Simulation summary

Compound & Symmetry & System & Functional & a [Å] & Lattice parameter c [Å] & Crystal density [g/cc] & avg. NN distance rNN [Å] & Smallest first-neighbour distance of nitrogen [Å] & First-shell N bond distance (max.) [Å] \\
\hline
ZnSiN₂ & R3m & at a pressure of 6 GPa & r2SCAN meta-GGA & 3.025 & 15.41 & 4.957 & 1.762 & 1.635 & 2.068 \\